polar orthorhombic (Pca21) Hf0.5Zr0.5O2 with Sc on 6.25% of the cation sites and Cl on 3.12% of the anion sites, stress-free, one quasi-random Hf15Zr15Sc2O62Cl2 cell, uniform polarization reversal with the polar and spacer layers swapping roles
functional: r2SCAN+rVV10
average volume per cation in the transition-state structure: 35.95 Å^3
computed band gap (at the transition state): 4.81 eV

polar orthorhombic (Pca21) Hf0.5Zr0.5O2 with La on 12.5% of the cation sites and compensating vacancies on 3.12% of the O sites, in-plane lattice fixed to the polar phase's (001) plane at -2% biaxial strain, most stable orientation of this phase, one Hf14Zr14La4O62 special quasirandom structure
functional: r2SCAN+rVV10
volume/cation: 34.54 Å^3
mean biaxial stress (tension positive): -3.0 GPa

polar orthorhombic (Pca21) HfO2 with Y on 6.25% of the cation sites and Nb on 6.25% of the cation sites, in-plane lattice fixed to the polar phase's (001) plane at +2% biaxial strain, most stable orientation of this phase, one Hf28Y2Nb2O64 special quasirandom structure
functional: r2SCAN+rVV10
volume/cation: 34.09 Å^3
mean biaxial stress (tension positive): 6.3 GPa

ferroelectric Pca21-phase Hf0.5Zr0.5O2 with uncompensated V_O (3.12% of O sites), (111) epitaxial film, biaxial strain of 0%, alloy modelled by one Hf16Zr16O62 SQS, spatially uniform switching where the spacer layers turn polar and the polar layers turn into spacers
functional: r2SCAN+rVV10
average volume per cation in the transition-state structure: 33.42 Å^3
computed band gap (at the transition state): 1.36 eV

polar orthorhombic (Pca21) ZrO2 with Sr on 6.25% of the cation sites and Nb on 12.5% of the cation sites, zero pressure, single Zr26Nb4Sr2O64 SQS realization, uniform (no nucleation or domain walls) switching through the tetragonal phase
functional: r2SCAN+rVV10
remark: the tetragonal structure is distorted
average volume per cation in the transition-state structure: 34.42 Å^3
computed band gap (at the transition state): 3.43 eV

rock salt Al0.67Sc0.33N with Zn on 4.17% of the cation sites and Hf on 4.17% of the cation sites, stress-free, one quasi-random Al28Sc16Hf2Zn2N48 cell
functional: r2SCAN+rVV10
volume/cation: 19.18 Å^3

polar orthorhombic (Pca21) HfO2 with Y on 12.5% of the cation sites and compensating vacancies on 3.12% of the O sites, (001) epitaxial film, +2% biaxial strain, alloy modeled by one Hf28Y4O62 SQS
functional: r2SCAN+rVV10
volume/cation: 34.82 Å^3
average anion off-centering along the polar direction, relative to the fluorite sites: 0.232 angstrom
mean biaxial stress (tension positive): 7.8 GPa

tetragonal ZrO2 (P42/nmc) in which aluminum takes 12.5% of the metal sites by successively filling neighboring metal planes normal to the polar phase's c axis and is compensated by vacancies at 3.12% of the oxygen positions, Zr28Al4O62 supercell, zero stress
functional: r2SCAN+rVV10
volume/cation: 33.04 Å^3